Simulation summary

Task: estimate the r2SCAN+rVV10 shifted to the HSE06 gap result for C12H22CoO6 (P-1, #2).
Answer: optical absorption edge at 1 μm⁻¹ (direct transitions only) 4.29 eV, calculated onset energy in excess of the band gap Eg 0.55 eV, optical absorption edge at 10 μm⁻¹ (direct transitions only) 4.40 eV, α_dir(589 nm) 0.00 per μm and ideal solar cell efficiency η (thickness L = 0.5 μm, direct absorption) 0.0 %

Q: What does r2SCAN+U shifted to the HSE06 gap give for Mn2ScTaO6 (P2_1/c, #14)?
A: The optical absorption edge at 1 μm⁻¹ (direct transitions only) is 4.46 eV, the calculated onset energy in excess of the band gap Eg is 0.17 eV, the optical absorption edge at 10 μm⁻¹ (direct transitions only) is 4.85 eV, the α_dir(589 nm) is 0.00 per μm and the ideal solar cell efficiency η (thickness L = 0.5 μm, direct absorption) is 0.0 %.

Task: estimate the r2SCAN shifted to the HSE06 gap result for CsCaVO4 (P2_1/m, #11).
Answer: optical absorption edge at 1 μm⁻¹ (direct transitions only) 5.76 eV, calculated onset energy in excess of the band gap Eg 0.11 eV, optical absorption edge at 10 μm⁻¹ (direct transitions only) 5.79 eV, α_dir(589 nm) 0.00 per μm and ideal solar cell efficiency η (thickness L = 0.5 μm, direct absorption) 0.0 %

Task: estimate the r2SCAN+rVV10 shifted to the HSE06 gap result for C4H7N5O (P-1, #2).
Answer: optical absorption edge at 1 μm⁻¹ (direct transitions only) 4.20 eV, calculated onset energy in excess of the band gap Eg 0.35 eV, optical absorption edge at 10 μm⁻¹ (direct transitions only) 4.33 eV, α_dir(589 nm) 0.00 per μm and ideal solar cell efficiency η (thickness L = 0.5 μm, direct absorption) 0.0 %